DFT results

GGA-PBE run on B20 CoGe, Si-for-Ge substitution (Si_Ge), 1 out of 16 finished: energy of substitution = -0.67 eV